DFT results

- Zr6Co4AgAu (space group I4/mmm): r²SCAN Zr3Co2Au–Zr3Co2Ag mixing energy (P4/mmm endmembers as reference) 56.12 meV/atom